DFT results

formula; symmetry; theory; remark; volume [Å³/atom]
NbWSi4; Cmmm; DFT (PBEsol); -; 13.9
Sn3ZnO4; P-1; LDA+U; -; 16.4
GaAl2P2As; P3m1; DFT (PBEsol); -; 21.1
WS2O; P4/mmm; DFT (PBEsol); -; 20.6
Mg2GeSiN4; Pc; PET-MAD-S 1.6 (machine-learned potential); -; 11.2
TiTaAl4; Amm2; SevenNet-l3i5 (machine-learned potential); -; 16.1
BaPbTi2O6; I4mm; DFT (PBE); doubtful: it relaxed to a cell whose proportions differ from the given one's by over 8%; 14.0
PdNiGe2; P21/m; PET-OMat-S (machine-learned potential); -; 15.2
ordered Sn0.5Si0.5C; I-42d; DFT (PBE); -; 13.1
CaMgNi4O8; I-4; DFT (r2SCAN); -; 10.6
NaLiMgMn3O8; R3m; DFT (PBE); -; 10.8
ordered In0.4Ga0.4Al0.2Sb; R3m; DFT (PBE); -; 32.6